Calculated properties

Compound, Symmetry, Theory, "V_MLIP (MLIP-relaxed geometry, not DFT-relaxed) [A^3/atom]", ΔE_f with both energy and relaxation from an ML potential instead of DFT [eV per atom], "ΔE_MLIP vs. competing phases (MLIP-relaxed, not DFT-relaxed) [meV/atom]"
orthorhombic K2NaPtGe4, "Pmmn, #59", "a learned potential, on a structure that the potential relaxed and DFT didn't", 26.36, -0.211, 70